Calculations on Cu diffusion along the Σ5(310)[001] STGB in fcc Au with r²SCAN (remark: this method missed its lab check) yield an E(substitutional Cu) − E(most stable Cu state there) of 0.00 eV, an excess energy of the Cu_Au–V_Au defect complex over the most favorable Cu state there of 0.40 eV and a ΔE_int for Cu (interstitial or interstitialcy, relative to the most stable Cu state there) of 0.36 eV.

With PBEsol, we obtain for Cu diffusion along the (10-13)[1-210] symmetric tilt grain boundary in hcp Ru (remark: the same calculation in r2SCAN missed its lab check) an E(substitutional Cu) − E(most stable Cu state there) of 0.00 eV and an excess energy of the Cu_Ru–V_Ru defect complex over the most favorable Cu state there of 2.12 eV.

Calculations on Cu diffusion along the Σ9 (221)[1-10] symmetric tilt grain boundary in fcc Al with RPBE (remark: the same calculation in r2SCAN missed its lab check) yield an E(substitutional Cu) − E(most stable Cu state there) of 0.08 eV, an excess energy of the Cu_Al–V_Al defect complex over the most favorable Cu state there of 0.40 eV and a ΔE_int for Cu (interstitial or interstitialcy, relative to the most stable Cu state there) of 0.00 eV.